crystal  symmetry  system  experiment  method  remark  result
trigonal FeRbS2O8  P-3  -  -  r2SCAN+rVV10  not the ground state  largest local spin magnetic moment μ_spin 4.117 μ_B
tetragonal PdNiGe (palladium nickel germanide)  P4/nmm  -  a = 3.595, c = 6.272 Å (PbFCl type, X-ray diffraction)  PBEsol  -  unit cell dimension a 3.583 Å; c-axis lattice parameter 6.211 Å
hexagonal CaZn2 intermetallic  P6_3/mmc  neutral vacant Zn site (VZn) (6-fold site), 36-atom cell, Zn-rich growth conditions  -  r2SCAN+D3(BJ)  -  formation energy E_f 1.73 eV
orthorhombic CaCuSn intermetallic  Pnma  Pb substituting for Sn (PbSn), 1 of 8 replaced  -  r2SCAN  -  electronic density of states near the Fermi level (within about 0.4 eV) 0.400 states/eV per atom
rhombohedral Sc4RuCu2Ga intermetallic  R-3m  neutral Ga on the Sc site (GaSc) (next to 4 Cu, 1 Ga, 3 Ru and 6 Sc), 32 atoms per supercell, pure elements as reference  -  HSE06  doubtful: it includes the strain energy of another functional's geometry  formation energy E_f 0.54 eV
orthorhombic Ta3ReSe8 (tantalum rhenium selenide)  Imm2  As substituting for Se (AsSe) (site 3 of 4), 6.25% As substitution  -  v2-sregTM  doubtful: the cells may differ in a second way, such as a distortion that only some of them made, so their differences needn't come from the stated change  electronic density of states near the Fermi level (within about 0.4 eV) 0.378 states/eV per atom
CrB-type AlHf  Cmcm  (110) surface plane, 12.3 Å slab  -  r2SCAN  -  vacuum work function 3.21 eV
BaInP  Pnma  (100) surface, 11.4 Å film  -  PET-OMat-S (machine-learned potential)  -  surface energy σ 0.64 J/m2
tetragonal RbAuC2 (rubidium gold carbide)  P4/mmm  (110) surface plane, 6.3 Å slab  -  PET-OMat-S (machine-learned potential)  -  surface energy σ 0.10 J/m2
orthorhombic ordered In0.2Al0.8As0.6Sb0.4  Imm2  -  -  PBEsol  -  B0 61 GPa
orthorhombic WMn2Si (tungsten manganese silicide)  Cmmm  -  -  PET-OMat-S (machine-learned potential)  -  VRH shear modulus G 127.3 GPa; Hill Young's modulus EH 330.5 GPa; C11 428.1 GPa; C12 203.7 GPa; C13 181.8 GPa; C33 462.2 GPa
Ti3Cu  Pm-3n  neutral Cu vacancy, 32-atom cell, Ti-rich  -  MACE-MPA-0 (machine-learned potential)  -  formation energy E_f 2.04 eV
trigonal NaLiTiF6 (sodium lithium titanium fluoride)  P312  -  -  HSE06  -  Li2TiF6–Na2TiF6 mixing energy (P-31m endmembers as reference) 16.01 meV per atom
orthorhombic ZnTiO3 (zinc titanium oxide)  Cmc2_1  (110) surface plane, 11.8 Å slab  -  HISS  -  E_vac − E_CBM 3.55 eV
rhombohedral Ti5Ru2C3 (titanium ruthenium carbide)  R-3m  neutral vacant Ti site (VTi) (site 1 of 3), 40 atoms per supercell, pure elements as reference  -  PBEsol  -  formation energy E_f 7.92 eV
Zr5Te4  I4/m  -  -  HSE06  -  electronic density of states near the Fermi level (within about 0.4 eV) 0.530 states/eV per atom